At the TASK on r2SCAN+rVV10 geometries level, a polar Pca2_1 HfO₂(001) slab between the N faces of two TaN(111) electrodes shorted together (abrupt monodomain MFM stack, ferroelectric of 8 cation layers, rs-TaN strained to its lattice, P with respect to cubic fluorite) (remark: the same calculation in HSE06 missed its lab check; an electrode reconstructed) shows a hole barrier (interface that the polarization points toward) of 1.80 eV.